Simulation summary

GaV4GeC2 (11-20) surface (P-6m2), 7.3 Å slab
functional: r²SCAN
near-Fermi-level density of states (DOS, window half-width ≈ 0.2 eV): 0.748 states/eV per atom

Mn2Ge (10-10) surface (P6_3/mmc), 14.2 Å slab
functional: r²SCAN
near-Fermi-level density of states (DOS, window half-width ≈ 0.2 eV): 0.535 states/eV per atom
DOS spin polarization near EF: -2.42 %
max. atomic spin moment ms: 3.840 μ_B